First-principles data

Compound, Case, Theory, Remark, Result
the reaction Ir(cod)(Cp)* → Ir(cyclo[CCHCHCHCH])(cod)* + H* on Ir(211) precovered with 1.6 (Cp) per nm², "1.82 nm² cell, cod: 1,5-cyclooctadiene", RPBE//rev-vdW-DF2, "the barrier may be far too high, as the path may not begin at the reactant's lowest pose; any barrier to entering the layer is left out", energy of the transition state relative to the gas-phase reactant 1.14 eV
reaction Mo((CH3)3CN)2(N(CH3)2)2* → Mo((CH3)3CN)(N(CH3)2)2* + (CH3)3CN* on Si-terminated tetragonal MoSi2(112) precovered with 4.8 Cl per nm², 1.65 nm² cell, RPBE//rev-vdW-DF2, "the surface itself rearranges; the layer rearranges into a higher form than its reference, and a lower one may exist; only an estimate, as no saddle converged", energy of the transition state relative to the gas-phase reactant 5.98 eV
the reaction AlCl3* → AlCl2* + Cl* on Al-terminated Al3Ti(110) precovered with 6.4 I per nm², 1.4 nm² cell, r2SCAN+rVV10//rev-vdW-DF2, the same calculation in rev-vdW-DF2 missed its lab check on clean surfaces' barriers; the layer has a lower arrangement that the search missed; the saddle has no imaginary mode on a rigid slab; getting through the layer probably has a higher barrier; the saddle is mainly another motion than the bond's breaking, energy of the transition state relative to the gas-phase reactant 0.64 eV
formation of 2 NH2* from N2H4* on Mo(321) at a precoverage of 12.6 NH nm⁻², 1.11 nm² cell, r2SCAN+rVV10//rev-vdW-DF2, "the same calculation in rev-vdW-DF2 missed its lab check on clean surfaces' barriers; the barrier may be too high, as the path starts above the reactants' lowest state; any barrier to entering the layer is left out", energy of the transition state relative to the gas-phase reactant -0.65 eV
dissociation of adsorbed SiHCl3 into SiCl3* and H* on Si-terminated TaSi2(10-12) bearing 3.9 N(CH3)2 per nm², 1.53 nm² cell, RPBE//rev-vdW-DF2, "the barrier may be too low, as DFT didn't follow the whole path", energy of the transition state relative to the gas-phase reactant 2.09 eV
reaction HCOOH* → HCO* + OH* on Rh(111) precovered with 2.5 Me-amd per nm², "1.57 nm² cell, Me-amd: N,N'-dimethylacetamidinate", rev-vdW-DF2, "this method missed its lab check on clean surfaces' barriers; the barrier may be too high, as the path starts above the reactants' lowest state; any barrier to entering the layer is left out", energy of the transition state relative to the gas-phase reactant -0.33 eV
reaction Cu(hfac)(vtms)* → Cu(CF3C(O)CC(CF3)O)(vtms)* + H* on Al-terminated θ-CuAl2(001) precovered with 15.9 Al per nm², "1.83 nm² cell, hfac: hexafluoroacetylacetonate, vtms: vinyltrimethylsilane, SiC5H12", optB88-vdW//rev-vdW-DF2, "the same calculation in rev-vdW-DF2 missed its lab check on clean surfaces' barriers; the barrier may be far too high, as the path may not begin at the reactant's lowest pose", energy of the transition state relative to the gas-phase reactant -0.74 eV
the reaction Co(acac)2* → Co(CH3C(O)CHC(CH2)O)(acac)* + H* on Co/Si-terminated CoSi(100) precovered with 3.8 I per nm², "1.56 nm² cell, acac: acetylacetonate", rev-vdW-DF2, "this method missed its lab check on clean surfaces' barriers; the barrier may be too high, as the path starts above the reactants' lowest state; the search may have missed a lower arrangement of the layer", "energy of the transition state relative to the gas-phase reactant -0.72 eV; energy of the transition state less that on the clean surface, both relative to the gas 1.57 eV"